First-principles data

Q: What does r2SCAN give for Ti2NbPd8 (C2/m)?
A: The ε2^inter(3 eV) is 29 and the ε2^inter(5 eV) is 7.5.

Q: What does r2SCAN+rVV10 give for Ba2CaPd3Sb4 (P-4m2)?
A: The ε2^inter(0.5 eV) is 50, the ε2^inter(0.75 eV) is 32, the ε2^inter(1 eV) is 20, the ε2^inter(1.25 eV) is 11, the ε2^inter(1.5 eV) is 7.3 and the ε2^inter(2 eV) is 6.6.

Task: estimate the r2SCAN result for LaNi4Zn2 (I4/mmm).
Answer: ε2^inter(3 eV) 12 and ε2^inter(5 eV) 6.5

Task: estimate the r2SCAN result for Y2NiRh3Ga4 (P-4m2).
Answer: ε2^inter(3 eV) 11 and ε2^inter(5 eV) 6.3

Q: What does r2SCAN give for C1b MnNiSb?
A: The ε2^inter(0.5 eV) is 22, the ε2^inter(0.75 eV) is 8.0, the ε2^inter(1 eV) is 3.0, the ε2^inter(1.25 eV) is 1.8, the ε2^inter(1.5 eV) is 4.5 and the ε2^inter(2 eV) is 9.6.

Task: estimate the r2SCAN result for Au5Ge2In2 (C2/m).
Answer: ε2^inter(0.5 eV) 95, ε2^inter(0.75 eV) 82, ε2^inter(1 eV) 55, ε2^inter(1.25 eV) 40, ε2^inter(1.5 eV) 30 and ε2^inter(2 eV) 20

Task: estimate the r2SCAN result for As3Ir4SnSr2 (P-4m2).
Answer: ε2^inter(0.5 eV) 48, ε2^inter(0.75 eV) 42, ε2^inter(1 eV) 33, ε2^inter(1.25 eV) 27, ε2^inter(1.5 eV) 23 and ε2^inter(2 eV) 12

Q: What does r2SCAN give for Al2Ga4Zn5 (C2/m)?
A: The ε2^inter(0.5 eV) is 158, the ε2^inter(0.75 eV) is 136, the ε2^inter(1 eV) is 98, the ε2^inter(1.25 eV) is 79, the ε2^inter(1.5 eV) is 56 and the ε2^inter(2 eV) is 30.

Task: estimate the r2SCAN+rVV10 result for Ba2Bi4Sn (I4/mmm).
Answer: ε2^inter(0.5 eV) 85, ε2^inter(0.75 eV) 42, ε2^inter(1 eV) 24, ε2^inter(1.25 eV) 18, ε2^inter(1.5 eV) 16 and ε2^inter(2 eV) 9.9

Q: What does r2SCAN give for CNbTi2 (R-3m)?
A: The ε2^inter(3 eV) is 20 and the ε2^inter(5 eV) is 10.

Q: What does r2SCAN+U give for Cr3O8Ra2Y (P4/mmm)?
A: The ε2^inter(0.5 eV) is 0.05, the ε2^inter(0.75 eV) is 0.13, the ε2^inter(1 eV) is 0.22, the ε2^inter(1.25 eV) is 1.1, the ε2^inter(1.5 eV) is 1.5 and the ε2^inter(2 eV) is 0.96.

Task: estimate the r2SCAN result for Pd4PtCu7 (P-3m1).
Answer: ε2^inter(3 eV) 9.3 and ε2^inter(5 eV) 5.4

Task: estimate the r2SCAN result for Sc4RhPd2 (R-3m).
Answer: ε2^inter(3 eV) 8.1 and ε2^inter(5 eV) 9.9

Q: What does r2SCAN+rVV10 give for Ba2BiSbSn (Pmmn)?
A: The ε2^inter(3 eV) is 11 and the ε2^inter(5 eV) is 6.6.

Q: What does r2SCAN give for Au3CaGe2 (C2/m)?
A: The ε2^inter(0.5 eV) is 58, the ε2^inter(0.75 eV) is 46, the ε2^inter(1 eV) is 40, the ε2^inter(1.25 eV) is 27, the ε2^inter(1.5 eV) is 24 and the ε2^inter(2 eV) is 25.

Task: estimate the r2SCAN result for Au3Ge4MgSr2 (P-4m2).
Answer: ε2^inter(3 eV) 12 and ε2^inter(5 eV) 6.7